{"formula": "transfer of the CH3C(CH)CHC(CH2)CH3 ligand from adsorbed Ru(CH3C(CH)CHC(CH2)CH3) to the Ru(10-15) surface, giving Ru* and CH3C(CH)CHC(CH2)CH3*", "xc": "optB88-vdW//rev-vdW-DF2", "remark": "the same calculation in rev-vdW-DF2 missed its lab check; the barrier may be far too high, as the path may not begin at the reactant's lowest pose", "forward activation barrier from the adsorbed reactant [eV]": 1.44}
{"formula": "splitting of an adsorbed CH species into atomic C and atomic H, both adsorbed on Ir(211)", "xc": "optB88-vdW//rev-vdW-DF2", "remark": "the same calculation in rev-vdW-DF2 missed its lab check", "forward activation barrier from the adsorbed reactant [eV]": 0.99}
{"formula": "surface reaction SiHN(C(CH3)(NCH(CH3)2))(CH(CH3)2)(ads) → iPr-amd(ads) + SiH(ads) on NiSi2(111) with Si termination", "case": "iPr-amd: N,N'-diisopropylacetamidinate", "xc": "optB88-vdW//rev-vdW-DF2", "remark": "the same calculation in rev-vdW-DF2 missed its lab check; the saddle has no imaginary mode on a rigid slab; the saddle is mainly another motion than the bond's breaking", "forward activation barrier from the adsorbed reactant [eV]": 0.67}
{"formula": "ring-opening step cyclo[CH(O)CHCHCHCH]* -> CHCHCHCH(CH)O* on the Mo(111) surface", "xc": "optB88-vdW//rev-vdW-DF2", "remark": "the same calculation in rev-vdW-DF2 missed its lab check", "forward activation barrier from the adsorbed reactant [eV]": 0.98}
{"formula": "loss of the CH3CH(CH3)NC(CH2)NCH(CH3)CH3 ligand from Co(CH3CH(CH3)NC(CH2)NCH(CH3)CH3)* to give Co* + CH3CH(CH3)NC(CH2)NCH(CH3)CH3* on the Si termination of CoSi2(111)", "xc": "rev-vdW-DF2", "remark": "this method missed its lab check; the saddle has no imaginary mode on a rigid slab; DFT didn't follow the whole path; the saddle is mainly another motion than the bond's breaking", "forward activation barrier from the adsorbed reactant [eV]": 1.24}
{"formula": "the reaction Rh(C2H4)* → Rh* + C2H4* on Rh(111)", "xc": "optB88-vdW//rev-vdW-DF2", "remark": "the same calculation in rev-vdW-DF2 missed its lab check", "forward activation barrier from the adsorbed reactant [eV]": 0.52}
{"formula": "bond scission in Mo(HBr)(NH2)Br3* to give Mo(NH2)Br3* and HBr* on a β-Mo2N(001) slab terminated by Mo and N atoms", "xc": "r²SCAN+rVV10//rev-vdW-DF2", "remark": "the same calculation in rev-vdW-DF2 missed its lab check; may include the slab's own magnetism", "forward activation barrier from the adsorbed reactant [eV]": 0.22}
{"formula": "the reaction CHC* → CH* + C* on Si-terminated TiSi(210) (axes b < c < a)", "xc": "optB88-vdW//rev-vdW-DF2", "remark": "the same calculation in rev-vdW-DF2 missed its lab check; the surface itself rearranges", "forward activation barrier from the adsorbed reactant [eV]": 0.99}
{"formula": "SiI3CH3* → CH3* + SiI3* on Si-terminated PtSi(011) (b < a < c)", "xc": "optB88-vdW//rev-vdW-DF2", "remark": "the same calculation in rev-vdW-DF2 missed its lab check; only an estimate, as no saddle converged; further bonds break past the saddle", "forward activation barrier from the adsorbed reactant [eV]": 1.48, "apparent activation energy relative to the gas-phase reactant [eV]": 0.65}
{"formula": "splitting of surface-bound TiF2 into surface-bound TiF and one fluorine adatom on the silicon/titanium-terminated (131) face of C54 TiSi2 (a-axis shortest, c-axis longest)", "xc": "optB88-vdW//rev-vdW-DF2", "remark": "the same calculation in rev-vdW-DF2 missed its lab check; the saddle has no imaginary mode on a rigid slab; the surface itself rearranges", "forward activation barrier from the adsorbed reactant [eV]": 1.11}
{"formula": "reaction SiCl2SiCl3* → SiCl3* + SiCl2* on Si-terminated tetragonal MoSi2(112) precovered with 3.2 CH per nm²", "case": "surface cell area 1.24 nm²", "xc": "optB88-vdW//rev-vdW-DF2", "remark": "the same calculation in rev-vdW-DF2 missed its lab check on clean surfaces' barriers; the barrier may be too high, as the path starts above the reactants' lowest state; the surface itself rearranges", "forward activation barrier from the adsorbed reactant [eV]": 0.95}
{"formula": "SiO_ads → O_ads + Si_ads on NiAl(110), Al/Ni-terminated", "xc": "optB88-vdW//rev-vdW-DF2", "remark": "the same calculation in rev-vdW-DF2 missed its lab check", "forward activation barrier from the adsorbed reactant [eV]": 0.51, "apparent activation energy relative to the gas-phase reactant [eV]": -1.68}
{"formula": "surface reaction CH3C(C)C(C)CH3(ads) → 2 CH3CC(ads) on Ru/Si-terminated RuSi(110) (CsCl structure)", "xc": "r²SCAN+rVV10//rev-vdW-DF2", "remark": "the same calculation in rev-vdW-DF2 missed its lab check", "forward activation barrier from the adsorbed reactant [eV]": 1.98}
{"formula": "the reaction HCOO* → HCO* + O* on Cu(111)", "xc": "RPBE//rev-vdW-DF2", "forward activation barrier from the adsorbed reactant [eV]": 2.23}
{"formula": "H-transfer step from adsorbed BH2 to the Co(0001) surface, BH2* → BH* + H*", "xc": "r²SCAN+rVV10//rev-vdW-DF2", "remark": "the same calculation in rev-vdW-DF2 missed its lab check", "forward activation barrier from the adsorbed reactant [eV]": 0.21}
{"formula": "surface reaction CH2CCC_ads → CH2C_ads + C2_ads at the Co/Si-terminated (100) surface of CoSi", "xc": "RPBE//rev-vdW-DF2", "forward activation barrier from the adsorbed reactant [eV]": 1.29}